## NiBi2O6 (space group P42/mnm)
PBEsol+DMFT results
largest lasting magnetic moment of any d shell in the paramagnetic regime: 1.511 μ_B
largest equal-time local magnetic moment of any d shell: 1.692 μ_B
quasiparticle mass renormalisation: 3.170

## (110)-oriented Ir$_5$Ru surface (space group P4/mmm), 3.8-Å-thick slab
PBEsol+DMFT results
largest lasting magnetic moment of any d shell in the paramagnetic regime: 0.335 μ_B
largest equal-time local magnetic moment of any d shell: 1.642 μ_B
quasiparticle mass renormalisation: 1.063

## Ru$_2$Y$_4$Mg$_3$ (space group P2/m)
PBEsol+DMFT results
largest lasting magnetic moment of any d shell in the paramagnetic regime: 0.072 μ_B
largest equal-time local magnetic moment of any d shell: 1.461 μ_B

## CuGd$_2$O$_4$ (space group Cmce)
PBEsol+DMFT results
largest lasting magnetic moment of any d shell in the paramagnetic regime: 0.274 μ_B
largest equal-time local magnetic moment of any d shell: 0.804 μ_B

## tetrataenite (FeNi)
PBEsol+DMFT results
largest lasting magnetic moment of any d shell in the paramagnetic regime: 2.232 μ_B
largest equal-time local magnetic moment of any d shell: 2.584 μ_B

## Co$_4$IrNb (space group F$\bar{4}$3m)
PBEsol+DMFT results
largest lasting magnetic moment of any d shell in the paramagnetic regime: 0.617 μ_B
largest equal-time local magnetic moment of any d shell: 1.739 μ_B

## LiBa2RuO6 (space group R-3m), Ca substituting for Li, 1 in 4
PBEsol+DMFT results
largest lasting magnetic moment of any d shell in the paramagnetic regime: 1.536 μ_B
largest equal-time local magnetic moment of any d shell: 2.117 μ_B

## NiLaSb$_2$ (space group P4/nmm)
PBEsol+DMFT results
largest lasting magnetic moment of any d shell in the paramagnetic regime: 0.078 μ_B
largest equal-time local magnetic moment of any d shell: 0.956 μ_B

## C15 Co$_2$Y
PBEsol+DMFT results
largest lasting magnetic moment of any d shell in the paramagnetic regime: 0.408 μ_B
largest equal-time local magnetic moment of any d shell: 1.507 μ_B

## Co2AlSi2 (space group C2/m)
PBEsol+DMFT results
largest lasting magnetic moment of any d shell in the paramagnetic regime: 0.040 μ_B
largest equal-time local magnetic moment of any d shell: 1.284 μ_B
quasiparticle mass renormalisation: 1.185

## CaCo2Si2N (space group I4/mmm), (100) surface, 5.5 Å film
PBEsol+DMFT results
largest lasting magnetic moment of any d shell in the paramagnetic regime: 0.412 μ_B
largest equal-time local magnetic moment of any d shell: 1.378 μ_B
quasiparticle mass renormalisation: 1.601

## (11$\bar{2}$0)-oriented Ni$_2$PdPt surface (space group R3m), 4.0-Å-thick slab
PBEsol+DMFT results
largest lasting magnetic moment of any d shell in the paramagnetic regime: 0.890 μ_B
largest equal-time local magnetic moment of any d shell: 1.053 μ_B